Simulation summary

Task: estimate the r2SCAN+D3(BJ)-ATM result for Sc2MoO6 (P42/mnm, #136) (remark: doubtful).
Answer: me* 3.49 mₑ

Q: What does r²SCAN give for the point defect W_Ti in TiIrSi (Pnma, #62) (1 out of 8)?
A: The substitution energy E_sub is 1.71 eV.

Task: estimate the r²SCAN result for Ag4Co3IrTe8 (R-3m, #166).
Answer: V/N 25.7 Å3/atom

Q: What does BEEF-vdW give for the point defect Bi_Hf in Ba3Hf2ZrO9 (P-3m1, #164) (1 out of 6)?
A: The net magnetic moment of the simulation cell (spin only) is 0.999 μB and the maximum local spin moment is 0.215 μB.